DFT results

We ran r2SCAN+rVV10 on EuCaBr₄ (P2/m) and found that its volume is 33.8 Å^3/atom. When Sc3SeBr7 (P3m1) is calculated with r2SCAN+rVV10, the volume is 28.7 Å^3/atom.